Calculated properties

[DFT (r2SCAN)] orthorhombic InB6N4As3 (space group #44), biaxially strained by -1.6% in the (010) plane: density of states within about 0.4 eV of the Fermi level = 0.056 states/eV per atom, energy relative to the unstrained cell = 8.272 meV/atom, mean in-plane stress, positive in tension = -7.928 GPa
[DFT (PBEsol)] orthorhombic VNiSi (space group #62): density of states within about 0.4 eV of the Fermi level = 0.798 states/eV per atom, shear modulus (Hill average) = 98.10 GPa, Young's modulus (Hill average) = 255.4 GPa, Poisson's ratio (Hill average) = 0.302, longitudinal speed of sound in a polycrystal = 7.331 km/s, transverse speed of sound in a polycrystal = 3.906 km/s
[HISS+SOC] TaNbW2Co8 (space group P3m1), -3% uniaxial strain along [1-100]: density of states within about 0.4 eV of the Fermi level = 0.612 states/eV per atom
[DFT (LDA)] cubic Sr6TaO8 (space group #225): density of states within about 0.4 eV of the Fermi level = 0.260 states/eV per atom
[r²SCAN+D3(BJ)] orthorhombic Mo2ReSnS8 (space group #25), Pmm2 ordered phase, 57% dissimilar pairs: density of states within about 0.4 eV of the Fermi level = 0.324 states/eV per atom
[r²SCAN+rVV10] tetragonal Pd4NiAuIn6 (space group #139): density of states within about 0.4 eV of the Fermi level = 0.288 states/eV per atom
[HSE06+D3(BJ)] orthorhombic Mo2NbSnS8 (space group #38), ε_[001] = -1.6%, uniaxial: density of states within about 0.4 eV of the Fermi level = 0.241 states/eV per atom, energy relative to the unstrained cell = 1.948 meV/atom, uniaxial stress, positive in tension = -2.223 GPa
[MS1] rhombohedral Y5Zr3N8 (space group #166): density of states within about 0.4 eV of the Fermi level = 0.209 states/eV per atom
[GAM] monoclinic MgCdScN (space group #10): density of states within about 0.4 eV of the Fermi level = 0.875 states/eV per atom
[DFT (PBEsol)] tetragonal Na3NiO2 (space group #136): density of states within about 0.4 eV of the Fermi level = 0.468 states/eV per atom, spin polarisation near the Fermi level = -98.13 %, largest spin moment on one atom = 0.750 μB
[hybrid DFT (HSE06)] monoclinic HfSc5Ru8In2 (space group #10): density of states within about 0.4 eV of the Fermi level = 0.455 states/eV per atom
[MVS] Mo2CoPtAl8 (space group R3): density of states within about 0.4 eV of the Fermi level = 0.361 states/eV per atom